Simulation summary

Task: estimate the r2SCAN+rVV10 result for triclinic Li5Ti8O16 [P1, #1].
Answer: ρ 4.04 g/cc, E_hull (compound itself excluded from the hull) 7 meV/atom, cohesive energy 6.28 eV atom⁻¹ and Fermi-level density of states 0.11 per eV per atom

Q: What does DFT (r2SCAN) give for tetragonal BaSe3 [P-421m, #113]?
A: The ρ is 5.36 g/cc, the E_hull (compound itself excluded from the hull) is -20 meV/atom and the cohesive energy is 3.65 eV atom⁻¹.
When BaSe3 (P-421m) is measured, the density is 5.52 g/cm³ (BaS3 type, X-ray powder diffraction).

Task: estimate the DFT (r2SCAN) result for SrSc2O4 [Cmcm].
Answer: ρ 4.56 g/cc, E_hull (compound itself excluded from the hull) 32 meV/atom and cohesive energy 6.63 eV atom⁻¹
Experiment gives SrSc2O4 (Pnma) a density of 4.59 g/cm³.

Task: estimate the DFT (r2SCAN) result for tetragonal YZnAsO [P4/nmm, #129].
Answer: ρ 5.91 g/cc, E_hull (compound itself excluded from the hull) -27 meV/atom and cohesive energy 4.86 eV atom⁻¹